First-principles data

B2GP-PLYP-D3(BJ)//ωB97X-D3(BJ) run on gaseous CoCl2(PH3), name: dichloro(phosphine)cobalt (remark: the doublet is spin-contaminated, so the true gap may differ much) finished: electronic energy of the doublet relative to the quartet = 0.78 eV
r²SCAN on r²SCAN+rVV10 geometries run on F–Si(100)(2×1) with one Si–F bond per dimer atom, surface Si atom (bonded to F and 2 Si, and to C of the adsorbate; 1.4 Å below the adsorbate-free surface's top heavy atom) beside reacted CoCp(CO)2 (inserted into a surface Si-Si bond), coverage 0.85 per nm² (remark: other products may be lower) finished: Bader charge of Si (ground state) = 1.55 e, Bader charge of Si (with the core hole, counting its charge) = 0.47 e
r²SCAN on HSE06 geometries run on monoclinic ZrO2 (P21/c), Cl on O's site next to a vacancy of O, charge -2, spin 1/2, on the O site with 4 Zr at a mean 2.21 Å and the O site with 3 Zr at a mean 2.09 Å, about C1 symmetry, nucleus: Zr with 7 O at 2.05 to 2.40 Å, 5.65 Å from the atom with the most spin (remark: hardly checked against measurements for such a metal; much of the isotropic part may be the PAW potential's error; the isotropic part is numerically unsure by about 3 MHz; the orbital term is left out, and may be large; the isotropic part lacks core polarization; in a test radical the isotropic part was over 25% off the all-electron value) finished: isotropic ⁹¹Zr hyperfine coupling a = -10.1 MHz
DFT (r2SCAN) run on zinc-blende GaAs (F-43m), vacancy of As, in its lowest form at each charge finished: isotropic principal value of the elastic dipole (positive if it expands the crystal) (charge +3, Fermi level at the valence band top) = 11.5 eV